Calculated properties

formula; symmetry; system; functional; remark; result
ZrTi3Te8; R-3m; uniaxial ε_[1-100] = -1.5%, ε_⊥ = 0; OFR2; -; density of states within about 0.4 eV of the Fermi level 0.427 states/eV per atom
rubidium aluminate (RbAlO2); I-42d; -; DFT (LDA); -; electron effective mass 0.38 m_e
Sb3GaPAs3; R3m; -; PET-OMAD-S (machine-learned potential); -; volume 31 Å³/atom
BaMnWO6; P312; -; CHGNet 0.3.0 (machine-learned potential); without LO-TO splitting; highest zone-center phonon 678 cm-1
In6N2PAs3; P3m1; -; r2SCAN+SOC; -; density of states within about 0.4 eV of the Fermi level 0.083 states/eV per atom
ScZrCoZn; P4mm; [001], [100] shear strain component = +4.5%; WC; -; "density of states within about 0.2 eV of the Fermi level 0.791 states/eV per atom; mean Fermi velocity 2.542 10⁵ m/s; spin polarisation near the Fermi level -0.94 %; largest spin moment on one atom 0.798 μB"
YScZn6; P4/mmm; -; DFT-r2SCAN; -; formation energy -0.3 eV/atom
ScZr3Al2; P-4m2; at the lattice parameters of ScZr3Sn2; DFT-PBEsol; -; resistivity times mean free path, ρλ (along c) 29.08 10⁻¹⁶ Ω m²